Computed values

| formula | symmetry | case | functional | remark | result |
|---|---|---|---|---|---|
| Y2ScRh3 (100) | Cmmm | 9.4 Å thick film | vdW-DF3-opt1 | doubtful | N(E) within ~0.2 eV of EF 0.646 states/eV per atom |
| SrPdSb | - | (11-20) film, about 9 Å thick (on the ordered crystal's own axes), with Bi for the outermost Sb | DFT (PBEsol) | doubtful | N(E) within ~0.2 eV of EF 0.689 states/eV per atom |
| V3W2Mo3 | Immm | - | r2SCAN+SOC | - | N(E) within ~0.2 eV of EF 0.531 states/eV per atom |
| Y2Ag2Sn | P4/mbm | (100) surface, 15.2 Å film | DFT (PBEsol) | - | N(E) within ~0.2 eV of EF 0.753 states/eV per atom |
| Ni3Cu5In4 | P-3m1 | (10-10) surface, 7.4 Å film | DFT (r2SCAN) | - | N(E) within ~0.2 eV of EF 0.542 states/eV per atom |
| Zr2PtSi2 (100) | P4/mbm | 9.5 Å thick film | hybrid DFT (HSE06) | - | N(E) within ~0.2 eV of EF 0.362 states/eV per atom |
| Zr4Se3Te5 | Pm | ultrathin sheet, 1 ML | rVV10 | - | N(E) within ~0.2 eV of EF 0.238 states/eV per atom |
| Nb2W3Mo4 (0001) | P-3m1 | 16.6 Å thick film | hybrid DFT (HSE06) | - | N(E) within ~0.2 eV of EF 0.474 states/eV per atom |
| TaMo (010) | C2/m | 4.5 Å thick film | DFT (PBEsol) | - | N(E) within ~0.2 eV of EF 1.350 states/eV per atom |
| MoPt4 (100) | I4/m | 15.5 Å thick film | HISS | - | N(E) within ~0.2 eV of EF 0.502 states/eV per atom |
| CaFeNiSi2 | I-4m2 | (100) surface, 9.7 Å film | hybrid DFT (HSE06) | - | N(E) within ~0.2 eV of EF 0.274 states/eV per atom; DOS spin polarization near EF 49.28 %; max. atomic spin moment ms 2.884 Bohr magnetons |
| TiNbAlN | P-6m2 | (11-20) surface, 4.5 Å film | DFT (r2SCAN) | - | N(E) within ~0.2 eV of EF 0.617 states/eV per atom |
| BaPdGeSi2 (100) | I4mm | 8.8 Å thick film | optPBE-vdW | doubtful | N(E) within ~0.2 eV of EF 0.393 states/eV per atom |
| Ag8In2Sn | C2/m | (100) surface, 14.3 Å film | hybrid DFT (HSE06) | doubtful | N(E) within ~0.2 eV of EF 0.294 states/eV per atom |
| Co4Pd (10-11) | R-3m | 8.8 Å thick film | optPBE-vdW | - | N(E) within ~0.2 eV of EF 1.120 states/eV per atom; DOS spin polarization near EF -70.82 %; max. atomic spin moment ms 1.913 Bohr magnetons |
| MgScZr | - | (100)-oriented film, thickness ≈ 8 Å, Cd substituted for the outermost Mg | DFT (PBEsol) | - | N(E) within ~0.2 eV of EF 1.052 states/eV per atom |